Relaxed structures from a DFT study of these cases:
- H2 adsorbed on a full inhibitor layer of 2,2,6,6-tetramethyl-3,5-heptanedione (enol) (bound by Hthd → C11H19O2* + ½ H2; 1.3 per nm²) on bare W(110)
- the reaction C11H19O2* + H2 → Hthd + H* at a full inhibitor layer of 2,2,6,6-tetramethyl-3,5-heptanedione (enol) (bound by Hthd → C11H19O2* + ½ H2; 1.3 per nm²) on bare W(110)

They can include metastable forms and reference structures, such as a clean host or a free molecule. Learned potentials proposed many of the starting structures, and made any amorphous part.

A slab (C22H40O4W84), relaxed in r2SCAN+rVV10 with the first 42 atoms held:
150
Lattice="12.9382 0 0 -5.9863 11.47 0 0 0 27.5" pbc="T T F"
W 3.862 0.273 6
W 11.586 0.819 6
W 6.373 1.365 6
W 1.159 1.912 6
W 8.883 2.458 6
W 3.669 3.004 6
W -1.545 3.55 6
W 6.179 4.096 6
W 0.965 4.643 6
W 8.69 5.189 6
W 3.476 5.735 6
W -1.738 6.281 6
W 5.986 6.827 6
W 0.772 7.374 6
W 8.497 7.92 6
W 3.283 8.466 6
W -1.931 9.012 6
W 5.793 9.558 6
W 0.579 10.104 6
W -4.635 10.651 6
W 3.09 11.197 6
W 0 0 8.235
W 7.724 0.546 8.235
W 2.51 1.092 8.235
W 10.235 1.639 8.235
W 5.021 2.185 8.235
W -0.193 2.731 8.235
W 7.531 3.277 8.235
W 2.317 3.823 8.235
W 10.042 4.37 8.235
W 4.828 4.916 8.235
W -0.386 5.462 8.235
W 7.338 6.008 8.235
W 2.124 6.554 8.235
W -3.09 7.101 8.235
W 4.635 7.647 8.235
W -0.579 8.193 8.235
W 7.145 8.739 8.235
W 1.931 9.285 8.235
W -3.283 9.832 8.235
W 4.441 10.378 8.235
W -0.772 10.924 8.235
W 6.362 1.367 10.444
W -1.539 3.56 10.445
W -1.925 9.003 10.442
W 3.865 0.258 10.457
W 11.578 0.829 10.469
W 1.155 1.897 10.517
W 8.868 2.446 10.485
W 3.661 3.004 10.487
W 6.186 4.105 10.478
W 0.967 4.63 10.482
W 8.695 5.193 10.454
W 3.474 5.738 10.474
W -1.741 6.275 10.47
W 5.988 6.824 10.454
W 0.779 7.371 10.471
W 8.509 7.929 10.485
W 3.288 8.474 10.506
W 5.799 9.55 10.466
W 0.572 10.113 10.45
W -4.632 10.667 10.527
W 3.083 11.18 10.513
W 10.267 1.707 12.593
W 5.053 2.147 12.627
W 7.553 3.272 12.614
W 10.053 4.374 12.605
W -0.382 5.429 12.615
W 7.315 6.042 12.644
W 2.094 6.51 12.649
W -3.11 7.069 12.632
W -0.614 8.185 12.611
W 7.09 8.717 12.634
W -0.789 10.912 12.555
W -0.174 2.709 12.683
W 2.362 3.851 12.688
W 4.868 4.936 12.665
W 4.6 7.697 12.661
W 1.783 9.237 12.737
W 4.47 10.436 12.714
W 6.871 11.418 12.711
W 7.663 0.547 12.781
W 2.627 1.087 12.769
W -3.24 9.804 12.773
H 4.119 3.575 13.72
H 6.148 5.385 13.989
O 9.756 0.398 14.129
O 0.462 1.275 14.217
O 3.894 9.109 14.229
O 7.354 9.974 14.273
C -4.228 9.929 14.749
C 8.467 0.395 14.777
C 1.775 1.172 14.784
C 2.557 9.16 14.762
C 1.932 10.496 14.754
C -3.624 11.284 14.751
H 2.038 6.375 14.896
H 2.658 3.878 15.015
H 7.446 2.981 15.146
H 0.862 3.768 15.137
H 8.838 7.085 15.114
H 9.233 3.09 15.185
H 3.771 6.722 15.274
H 0.977 10.444 15.262
H -2.68 11.297 15.281
H 7.233 7.69 15.548
C 1.808 3.542 15.637
C 2.747 6.818 15.633
H 0.241 7.951 15.572
H -2.046 8.456 15.578
C 8.352 2.753 15.735
C 8.282 7.672 15.858
C 8.421 1.257 16.047
H 4.088 1.962 15.965
C 1.921 2.073 16.016
C 2.352 8.245 15.969
C -4.075 9.073 16.027
H 6.276 0.959 16.237
H 10.571 1.37 16.332
C 0.888 8.229 16.41
C -2.599 8.924 16.397
H 1.848 4.168 16.533
H 2.643 6.182 16.516
H -0.181 2.13 16.557
H -2.124 9.881 16.629
C 3.275 1.852 16.69
H 8.289 3.336 16.659
H 8.349 7.133 16.807
H 4.279 8.83 16.81
H 0.556 9.189 16.806
C 7.175 0.892 16.858
C 9.694 1.006 16.87
H 7.102 10.016 16.903
C 0.764 1.808 16.997
C 3.239 8.727 17.129
H 3.858 11.415 17.067
H 3.351 0.865 17.152
H 0.755 7.485 17.199
C -4.817 9.748 17.189
H 0.67 0.759 17.258
H -2.508 8.29 17.283
H 1.251 11.355 17.275
H 3.42 2.598 17.475
H 2.891 9.69 17.504
H -4.289 10.646 17.507
H 7.062 1.592 17.689
H 9.634 1.532 17.826
H 0.924 2.38 17.914
H 3.201 8.013 17.955
H 8.072 9.074 18.047

A slab (C11H20O2W84), relaxed in r2SCAN+rVV10 with the first 42 atoms held:
117
Lattice="12.9382 0 0 -5.9863 11.47 0 0 0 27.5" pbc="T T F"
W 3.862 0.273 6
W 11.586 0.819 6
W 6.373 1.365 6
W 1.159 1.912 6
W 8.883 2.458 6
W 3.669 3.004 6
W -1.545 3.55 6
W 6.179 4.096 6
W 0.965 4.643 6
W 8.69 5.189 6
W 3.476 5.735 6
W -1.738 6.281 6
W 5.986 6.827 6
W 0.772 7.374 6
W 8.497 7.92 6
W 3.283 8.466 6
W -1.931 9.012 6
W 5.793 9.558 6
W 0.579 10.104 6
W -4.635 10.651 6
W 3.09 11.197 6
W 0 0 8.235
W 7.724 0.546 8.235
W 2.51 1.092 8.235
W 10.235 1.639 8.235
W 5.021 2.185 8.235
W -0.193 2.731 8.235
W 7.531 3.277 8.235
W 2.317 3.823 8.235
W 10.042 4.37 8.235
W 4.828 4.916 8.235
W -0.386 5.462 8.235
W 7.338 6.008 8.235
W 2.124 6.554 8.235
W -3.09 7.101 8.235
W 4.635 7.647 8.235
W -0.579 8.193 8.235
W 7.145 8.739 8.235
W 1.931 9.285 8.235
W -3.283 9.832 8.235
W 4.441 10.378 8.235
W -0.772 10.924 8.235
W 0.57 10.118 10.449
W 3.859 0.272 10.469
W 11.578 0.814 10.473
W 6.361 1.368 10.452
W 1.163 1.912 10.465
W 8.865 2.439 10.489
W 3.669 3.004 10.47
W -1.546 3.549 10.454
W 6.176 4.099 10.477
W 0.968 4.644 10.472
W 8.686 5.182 10.471
W 3.481 5.745 10.486
W -1.743 6.274 10.469
W 5.988 6.822 10.468
W 0.782 7.377 10.478
W 8.499 7.914 10.472
W 3.294 8.474 10.517
W -1.934 9.002 10.465
W 5.796 9.545 10.472
W -4.634 10.65 10.468
W 3.088 11.179 10.528
W 2.526 1.1 12.639
W 10.297 1.657 12.645
W 5.016 2.18 12.611
W -0.198 2.689 12.617
W 2.324 3.794 12.647
W 10.042 4.361 12.613
W 4.824 4.931 12.626
W -0.42 5.438 12.642
W 7.335 6.025 12.627
W -3.09 7.081 12.638
W -0.594 8.188 12.623
W 7.171 8.732 12.609
W -3.278 9.812 12.64
W -0.8 10.925 12.591
W -5.933 11.444 12.61
W 7.53 3.284 12.652
W 2.102 6.51 12.676
W 4.612 7.645 12.699
W 1.814 9.255 12.737
W 4.551 10.402 12.749
W 7.665 0.531 12.752
H 1.268 5.148 13.712
O 9.969 0.385 14.246
O 3.945 9.08 14.247
C 8.616 0.421 14.732
C 2.025 10.544 14.724
C 2.605 9.183 14.763
H 7.527 3.029 14.994
H 2.268 6.404 14.976
H 9.327 3.134 15.118
H 1.074 10.529 15.24
H 3.914 6.843 15.516
H 0.29 7.877 15.526
C 8.416 2.808 15.625
C 2.855 6.896 15.771
H 6.297 1.053 16.038
C 8.461 1.322 15.979
C 2.367 8.317 16.006
H 10.581 1.491 16.448
C 0.881 8.26 16.365
H 8.298 3.419 16.524
C 7.157 0.995 16.714
H 2.687 6.282 16.66
H 0.48 9.232 16.657
C 9.667 1.114 16.909
H 4.208 9.05 16.918
H 9.821 0.061 17.138
H 7.178 0.004 17.169
H 0.742 7.584 17.211
C 3.16 8.902 17.185
H 7.001 1.722 17.513
H 2.739 9.857 17.498
H 9.508 1.651 17.847
H 3.116 8.222 18.039

A slab (C11H20O2W84), relaxed in r2SCAN+rVV10 with the first 42 atoms held:
117
Lattice="12.9382 0 0 -5.9863 11.47 0 0 0 27.5" pbc="T T F"
W 3.862 0.273 6
W 11.586 0.819 6
W 6.373 1.366 6
W 1.159 1.912 6
W 8.883 2.458 6
W 3.669 3.004 6
W -1.545 3.55 6
W 6.18 4.096 6
W 0.966 4.643 6
W 8.69 5.189 6
W 3.476 5.735 6
W -1.738 6.281 6
W 5.986 6.827 6
W 0.772 7.374 6
W 8.497 7.92 6
W 3.283 8.466 6
W -1.931 9.012 6
W 5.793 9.558 6
W 0.579 10.104 6
W -4.635 10.651 6
W 3.09 11.197 6
W 0 0 8.235
W 7.724 0.546 8.235
W 2.51 1.092 8.235
W 10.235 1.639 8.235
W 5.021 2.185 8.235
W -0.193 2.731 8.235
W 7.531 3.277 8.235
W 2.317 3.823 8.235
W 10.042 4.37 8.235
W 4.828 4.916 8.235
W -0.386 5.462 8.235
W 7.338 6.008 8.235
W 2.124 6.554 8.235
W -3.09 7.1 8.235
W 4.635 7.647 8.235
W -0.579 8.193 8.235
W 7.145 8.739 8.235
W 1.931 9.285 8.235
W -3.283 9.832 8.235
W 4.442 10.378 8.235
W -0.772 10.924 8.235
W 3.862 0.273 10.468
W 11.58 0.815 10.474
W 6.363 1.367 10.453
W 1.163 1.913 10.464
W 8.867 2.44 10.491
W 3.669 3.006 10.47
W -1.546 3.549 10.452
W 6.178 4.1 10.477
W 0.968 4.644 10.471
W 8.685 5.182 10.469
W 3.482 5.744 10.484
W -1.743 6.274 10.471
W 5.987 6.822 10.466
W 0.781 7.376 10.481
W 8.497 7.916 10.47
W 3.293 8.473 10.517
W -1.935 9.005 10.465
W 5.797 9.546 10.472
W 0.57 10.117 10.45
W -4.633 10.652 10.468
W 3.089 11.179 10.528
W 2.534 1.099 12.639
W 10.306 1.67 12.642
W 5.027 2.175 12.614
W -0.184 2.714 12.618
W 2.322 3.804 12.634
W 10.041 4.376 12.614
W 4.811 4.93 12.622
W -0.412 5.424 12.635
W 7.321 6.024 12.628
W -3.107 7.082 12.635
W -0.599 8.203 12.64
W 7.169 8.734 12.607
W -3.27 9.813 12.637
W -0.791 10.924 12.592
W -5.927 11.45 12.609
W 7.527 3.288 12.651
W 2.115 6.501 12.681
W 4.613 7.659 12.698
W 1.823 9.277 12.736
W 4.554 10.408 12.749
W 7.673 0.538 12.763
H 0.371 6.772 13.697
O 9.963 0.386 14.234
O 3.945 9.081 14.246
C 8.619 0.419 14.744
C 2.032 10.54 14.742
C 2.607 9.179 14.763
H 2.129 6.371 14.936
H 7.56 3.03 15.032
H 9.358 3.119 15.132
H 1.079 10.525 15.255
H 3.825 6.754 15.391
H 0.241 8.015 15.59
C 8.451 2.799 15.652
C 2.783 6.847 15.697
C 8.489 1.311 15.998
C 2.372 8.285 15.986
H 6.326 1.048 16.087
H 10.618 1.455 16.439
C 0.903 8.298 16.414
H 8.354 3.406 16.557
H 2.638 6.223 16.584
C 7.195 0.985 16.749
H 4.285 8.897 16.842
H 0.587 9.273 16.787
C 9.707 1.082 16.909
H 9.853 0.024 17.123
C 3.242 8.797 17.147
H 0.758 7.578 17.222
H 1.237 11.461 17.199
H 2.883 9.765 17.494
H 7.054 1.708 17.555
H 9.566 1.61 17.855
H 3.193 8.101 17.988

A slab (C22H38O4W84), relaxed in r2SCAN+rVV10 with the first 42 atoms held:
148
Lattice="12.9382 0 0 -5.9863 11.47 0 0 0 27.5" pbc="T T F"
W 3.862 0.273 6
W 11.586 0.819 6
W 6.373 1.365 6
W 1.159 1.912 6
W 8.883 2.458 6
W 3.669 3.004 6
W -1.545 3.55 6
W 6.179 4.096 6
W 0.965 4.643 6
W 8.69 5.189 6
W 3.476 5.735 6
W -1.738 6.281 6
W 5.986 6.827 6
W 0.772 7.374 6
W 8.497 7.92 6
W 3.283 8.466 6
W -1.931 9.012 6
W 5.793 9.558 6
W 0.579 10.104 6
W -4.635 10.651 6
W 3.09 11.197 6
W 0 0 8.235
W 7.724 0.546 8.235
W 2.51 1.092 8.235
W 10.235 1.639 8.235
W 5.021 2.185 8.235
W -0.193 2.731 8.235
W 7.531 3.277 8.235
W 2.317 3.823 8.235
W 10.042 4.37 8.235
W 4.828 4.916 8.235
W -0.386 5.462 8.235
W 7.338 6.008 8.235
W 2.124 6.554 8.235
W -3.09 7.101 8.235
W 4.635 7.647 8.235
W -0.579 8.193 8.235
W 7.145 8.739 8.235
W 1.931 9.285 8.235
W -3.283 9.832 8.235
W 4.441 10.378 8.235
W -0.772 10.924 8.235
W 3.868 0.261 10.447
W 6.367 1.374 10.446
W -1.542 3.556 10.448
W 5.983 6.821 10.448
W -1.926 9.004 10.446
W 0.573 10.117 10.447
W 11.579 0.828 10.472
W 1.153 1.902 10.513
W 8.868 2.447 10.486
W 3.661 3.005 10.474
W 6.184 4.103 10.473
W 0.962 4.637 10.483
W 8.69 5.189 10.462
W 3.479 5.741 10.483
W -1.743 6.275 10.473
W 0.78 7.373 10.474
W 8.512 7.931 10.485
W 3.288 8.476 10.513
W 5.8 9.549 10.472
W -4.63 10.667 10.52
W 3.085 11.181 10.52
W -0.772 10.924 12.544
W 10.275 1.688 12.61
W 5.046 2.186 12.609
W 7.544 3.305 12.649
W 10.052 4.354 12.608
W 4.831 4.936 12.619
W -0.39 5.441 12.619
W 7.327 6.024 12.608
W -3.103 7.073 12.65
W -0.606 8.192 12.609
W 7.104 8.69 12.61
W 2.648 1.12 12.731
W -0.178 2.706 12.691
W 2.356 3.861 12.662
W 2.085 6.517 12.662
W 4.62 7.673 12.691
W 1.793 9.258 12.731
W 4.495 10.417 12.717
W 6.899 11.431 12.717
W 7.666 0.552 12.768
W -3.225 9.825 12.768
O 9.898 0.394 14.191
O 7.483 9.984 14.191
O 0.504 1.284 14.251
O 3.939 9.094 14.252
C 1.853 1.203 14.749
C 2.59 9.174 14.75
C 1.999 10.527 14.732
C -3.543 11.321 14.732
C 8.571 0.413 14.751
C -4.128 9.964 14.751
H 2.47 3.973 14.893
H 1.972 6.405 14.895
H 7.551 3.018 15.128
H -3.114 7.356 15.129
H 9.341 3.099 15.195
H 8.034 7.281 15.192
H 1.044 10.501 15.241
H -2.588 11.346 15.241
H 0.724 3.666 15.274
H 3.719 6.711 15.273
H 4.233 2.316 15.529
H 0.213 8.066 15.527
C 1.748 3.545 15.629
C 2.695 6.832 15.63
C 8.447 2.768 15.728
C 8.928 7.609 15.726
C 8.489 1.27 16.03
C 2.109 2.107 15.958
C 2.335 8.27 15.958
C -4.047 9.107 16.029
H 6.337 0.998 16.156
H -1.894 9.375 16.152
H 10.626 1.398 16.407
C 3.58 2.079 16.377
C 0.864 8.3 16.377
H 6.754 8.985 16.408
H 1.871 4.176 16.512
H 2.574 6.201 16.514
H 8.373 3.345 16.654
H 8.998 7.032 16.653
C 7.215 0.924 16.805
H 3.877 1.113 16.789
H 0.184 1.579 16.839
H 4.26 8.795 16.84
H 0.568 9.264 16.792
C -2.77 9.45 16.802
C 9.733 1.004 16.894
C 7.65 9.376 16.895
C 1.233 1.649 17.134
H 0.692 7.546 17.15
C 3.211 8.728 17.135
H -5.441 10.443 17.06
H 3.902 11.408 17.058
H 3.75 2.83 17.153
H -2.806 10.453 17.23
H 1.266 11.39 17.232
H 1.559 0.675 17.498
H 2.888 9.704 17.496
H 7.084 1.631 17.626
H -2.639 8.741 17.623
H 9.624 1.493 17.865
H 7.758 8.886 17.866
H 1.312 2.359 17.962
H 3.129 8.021 17.963

A slab (C11H20O2W84), relaxed in r2SCAN+rVV10 with the first 42 atoms held:
117
Lattice="12.9382 0 0 -5.9863 11.47 0 0 0 27.5" pbc="T T F"
W 3.862 0.273 6
W 11.586 0.819 6
W 6.373 1.365 6
W 1.159 1.912 6
W 8.883 2.458 6
W 3.669 3.004 6
W -1.545 3.55 6
W 6.179 4.096 6
W 0.965 4.643 6
W 8.69 5.189 6
W 3.476 5.735 6
W -1.738 6.281 6
W 5.986 6.827 6
W 0.772 7.374 6
W 8.497 7.92 6
W 3.283 8.466 6
W -1.931 9.012 6
W 5.793 9.558 6
W 0.579 10.104 6
W -4.635 10.651 6
W 3.09 11.197 6
W 0 0 8.235
W 7.724 0.546 8.235
W 2.51 1.092 8.235
W 10.235 1.639 8.235
W 5.021 2.185 8.235
W -0.193 2.731 8.235
W 7.531 3.277 8.235
W 2.317 3.823 8.235
W 10.042 4.37 8.235
W 4.828 4.916 8.235
W -0.386 5.462 8.235
W 7.338 6.008 8.235
W 2.124 6.554 8.235
W -3.09 7.101 8.235
W 4.635 7.647 8.235
W -0.579 8.193 8.235
W 7.145 8.739 8.235
W 1.931 9.285 8.235
W -3.283 9.832 8.235
W 4.441 10.378 8.235
W -0.772 10.924 8.235
W 0.568 10.12 10.447
W 3.857 0.274 10.47
W 11.578 0.812 10.476
W 6.362 1.366 10.453
W 1.159 1.914 10.467
W 8.867 2.439 10.49
W 3.668 3.006 10.47
W -1.547 3.548 10.46
W 6.18 4.097 10.477
W 0.97 4.648 10.471
W 8.688 5.18 10.473
W 3.485 5.742 10.482
W -1.739 6.276 10.471
W 5.992 6.82 10.467
W 0.779 7.377 10.473
W 8.498 7.914 10.472
W 3.295 8.471 10.515
W -1.936 9.005 10.464
W 5.797 9.541 10.473
W -4.637 10.652 10.468
W 3.088 11.177 10.528
W 2.524 1.107 12.637
W 10.287 1.636 12.645
W 5.025 2.173 12.616
W -0.193 2.696 12.638
W 7.537 3.278 12.649
W 2.329 3.813 12.628
W 10.032 4.36 12.636
W 4.83 4.922 12.622
W -0.396 5.464 12.641
W 7.34 6.016 12.627
W -3.099 7.096 12.638
W -0.605 8.183 12.622
W 7.167 8.732 12.611
W -3.281 9.824 12.64
W -0.803 10.925 12.592
W -5.94 11.453 12.609
W 2.096 6.495 12.667
W 4.626 7.646 12.699
W 1.805 9.254 12.718
W 7.663 0.527 12.764
W 4.545 10.384 12.751
H -1.194 4.131 13.736
O 9.959 0.352 14.242
O 3.924 9.043 14.247
C 8.613 0.383 14.746
C 2.575 9.145 14.74
C 2.015 10.511 14.732
H 1.804 6.41 14.798
H 7.648 3.032 15.08
H 9.439 3.041 15.19
H 3.581 6.604 15.194
H 1.06 10.504 15.24
C 2.562 6.769 15.543
H 0.142 8.131 15.508
C 8.519 2.748 15.702
C 2.28 8.215 15.923
C 8.491 1.254 16.015
H 6.319 1.057 16.054
H 2.392 6.095 16.388
C 0.815 8.309 16.354
H 10.615 1.289 16.5
H 8.445 3.335 16.621
C 7.171 0.961 16.735
H 4.239 8.616 16.8
H 0.57 9.276 16.796
C 9.678 0.949 16.943
H 0.613 7.545 17.108
C 3.19 8.591 17.103
H 3.783 11.35 17.134
H 1.174 11.433 17.176
H 7.034 1.681 17.544
H 2.916 9.57 17.498
H 9.543 1.46 17.899
H 3.081 7.863 17.909

A slab (C11H20O2W84), relaxed in r2SCAN+rVV10 with the first 42 atoms held:
117
Lattice="12.9382 0 0 -5.9863 11.47 0 0 0 27.5" pbc="T T F"
W 3.862 0.273 6
W 11.586 0.819 6
W 6.373 1.366 6
W 1.159 1.912 6
W 8.883 2.458 6
W 3.669 3.004 6
W -1.545 3.55 6
W 6.18 4.096 6
W 0.966 4.643 6
W 8.69 5.189 6
W 3.476 5.735 6
W -1.738 6.281 6
W 5.986 6.827 6
W 0.772 7.374 6
W 8.497 7.92 6
W 3.283 8.466 6
W -1.931 9.012 6
W 5.793 9.558 6
W 0.579 10.104 6
W -4.635 10.651 6
W 3.09 11.197 6
W 0 0 8.235
W 7.724 0.546 8.235
W 2.51 1.092 8.235
W 10.235 1.639 8.235
W 5.021 2.185 8.235
W -0.193 2.731 8.235
W 7.531 3.277 8.235
W 2.317 3.823 8.235
W 10.042 4.37 8.235
W 4.828 4.916 8.235
W -0.386 5.462 8.235
W 7.338 6.008 8.235
W 2.124 6.554 8.235
W -3.09 7.1 8.235
W 4.635 7.647 8.235
W -0.579 8.193 8.235
W 7.145 8.739 8.235
W 1.931 9.285 8.235
W -3.283 9.832 8.235
W 4.442 10.378 8.235
W -0.772 10.924 8.235
W 0.566 10.12 10.448
W 3.857 0.272 10.47
W 11.579 0.812 10.476
W 6.362 1.366 10.454
W 1.162 1.912 10.47
W 8.869 2.438 10.491
W 3.668 3.007 10.471
W -1.545 3.548 10.455
W 6.182 4.099 10.476
W 0.971 4.646 10.471
W 8.689 5.182 10.471
W 3.484 5.743 10.48
W -1.74 6.273 10.47
W 5.99 6.821 10.467
W 0.78 7.377 10.473
W 8.497 7.911 10.471
W 3.291 8.472 10.516
W -1.937 9.002 10.464
W 5.793 9.542 10.47
W -4.634 10.65 10.468
W 3.087 11.178 10.526
W 10.303 1.661 12.643
W 5.03 2.184 12.613
W -0.194 2.692 12.638
W 7.54 3.29 12.646
W 2.336 3.822 12.642
W 10.051 4.367 12.615
W 4.822 4.921 12.621
W -0.396 5.457 12.621
W 7.334 6.022 12.632
W -3.105 7.08 12.64
W -0.608 8.19 12.62
W 7.162 8.723 12.61
W -3.289 9.819 12.641
W -0.812 10.928 12.589
W -5.943 11.426 12.606
W 2.523 1.086 12.665
W 2.094 6.499 12.669
W 4.62 7.647 12.699
W 1.801 9.263 12.719
W 7.665 0.531 12.762
W 4.539 10.387 12.751
H 1.525 2.499 13.744
O 9.931 0.362 14.219
O 3.923 9.052 14.254
C 8.591 0.389 14.745
C 2.573 9.15 14.743
C 2.004 10.511 14.733
H 1.798 6.415 14.799
H 7.634 3.038 15.083
H 9.427 3.045 15.184
H 3.575 6.608 15.191
H 1.047 10.5 15.239
C 2.557 6.773 15.542
H 0.138 8.139 15.505
C 8.509 2.753 15.7
C 2.276 8.219 15.924
C 8.479 1.259 16.014
H 6.307 1.059 16.06
H 2.389 6.099 16.387
C 0.81 8.313 16.354
H 10.605 1.291 16.488
H 8.439 3.341 16.619
C 7.162 0.965 16.738
H 4.233 8.615 16.805
H 0.565 9.277 16.799
C 9.67 0.951 16.936
H 0.605 7.545 17.103
C 3.184 8.592 17.106
H 3.775 11.351 17.123
H 1.168 11.437 17.179
H 7.026 1.684 17.547
H 2.911 9.571 17.502
H 9.54 1.459 17.894
H 3.071 7.863 17.912
